Calculated properties

- ZrNiF6 [R-3m, rhombohedral], using the PdZrF6 cell parameters: r²SCAN (remark: doubtful: it relaxed to a cell whose proportions differ from the given one's by over 8%) magnetization M 0.25 Bohr magnetons per atom
- lithium niobate-type zinc metagermanate: HSE06 enthalpy of formation -1.61 eV/atom